Computed values

compound & symmetry & case & method & result & expt. \\
\hline
Hg$_{3}$Zr$_{2}$Ti$_{3}$Br$_{10}$ & Cm & - & rev-vdW-DF2 & mass density 5.53 g/cm³; decomposition energy (negative if stable) 62 meV/atom & - \\
Ti$_{2}$Sb$_{3}$S$_{4}$ & P-1 & - & r2SCAN+D4 & mass density 4.51 g/cm³; decomposition energy (negative if stable) 21 meV/atom; Fermi-level density of states 0.26 per eV per atom & - \\
B19 NbPt & - & - & r2SCAN meta-GGA & mass density 14.68 g/cm³; decomposition energy (negative if stable) 18 meV/atom; E$_{coh}$ 6.75 eV/atom; Fermi-level density of states 0.54 per eV per atom & - \\
Pd$_{16}$In$_{8}$Ga$_{8}$H & Amm2 & spin-paired calculation & r2SCAN meta-GGA & mass density 9.57 g/cm³; E$_{coh}$ 3.91 eV/atom; Fermi-level density of states 0.254 per eV per atom & - \\
Cu2S & Cmcm & - & r2SCAN meta-GGA & mass density 5.44 g/cm³; decomposition energy (negative if stable) 20 meV/atom; E$_{coh}$ 3.78 eV/atom; Fermi-level density of states 0.03 per eV per atom & Cu2S (orthorhombic): density 5.6 g/cm³ (298 K); Cu2S (phase not stated): cohesive energy 3.55 eV per atom (heats of formation) \\
TiMo2In2C2 & P63/mmc & - & r2SCAN meta-GGA & mass density 8.10 g/cm³; decomposition energy (negative if stable) 26 meV/atom; E$_{coh}$ 5.50 eV/atom; Fermi-level density of states 0.45 per eV per atom & - \\
Co$_{8}$Ga & I4/mmm & - & r2SCAN meta-GGA & mass density 8.99 g/cm³; decomposition energy (negative if stable) 23 meV/atom; E$_{coh}$ 4.54 eV/atom; Fermi-level density of states 0.59 per eV per atom & - \\
Ta$_{2}$NbAu$_{2}$ & I4/mmm & - & r2SCAN meta-GGA & mass density 16.03 g/cm³; decomposition energy (negative if stable) -1 meV/atom; E$_{coh}$ 6.02 eV/atom; Fermi-level density of states 0.63 per eV per atom & - \\
Cu$_{9}$Nb$_{8}$O$_{24}$ & C2/m & - & r2SCAN meta-GGA & mass density 5.04 g/cm³; decomposition energy (negative if stable) 56 meV/atom; E$_{coh}$ 5.84 eV/atom; Fermi-level density of states 0.18 per eV per atom & - \\
BiCoTeO$_{6}$ & P-31c & - & r2SCAN meta-GGA & mass density 7.32 g/cm³; decomposition energy (negative if stable) -45 meV/atom; E$_{coh}$ 4.20 eV/atom & - \\
Cs$_{3}$CuWSeS$_{4}$ & P2$_{1}$/m & - & DFT (PBEsol) & mass density 4.08 g/cm³; decomposition energy (negative if stable) 35 meV/atom & - \\
Pt$_{2}$GeSi & Pmc2$_{1}$ & - & r2SCAN meta-GGA & mass density 12.92 g/cm³; decomposition energy (negative if stable) 10 meV/atom; E$_{coh}$ 5.56 eV/atom; Fermi-level density of states 0.23 per eV per atom & - \\
CdAl$_{2}$Br$_{8}$ & Pc & - & r2SCAN+rVV10 & mass density 3.92 g/cm³; decomposition energy (negative if stable) -3 meV/atom; E$_{coh}$ 3.07 eV/atom & - \\
Ag$_{2}$Cu$_{2}$Te$_{3}$I$_{2}$ & P-3m1 & - & r2SCAN+rVV10 & mass density 6.81 g/cm³; decomposition energy (negative if stable) 200 meV/atom; E$_{coh}$ 2.73 eV/atom; Fermi-level density of states 0.38 per eV per atom & - \\
Hf9PdZn3Pb & Cmcm & - & r2SCAN meta-GGA & mass density 12.28 g/cm³; decomposition energy (negative if stable) 25 meV/atom; E$_{coh}$ 5.15 eV/atom; Fermi-level density of states 0.63 per eV per atom & - \\
Pd$_{2}$Pt$_{2}$Cu & R-3m & - & r2SCAN meta-GGA & mass density 15.30 g/cm³; E$_{coh}$ 4.74 eV/atom; Fermi-level density of states 1.129 per eV per atom & - \\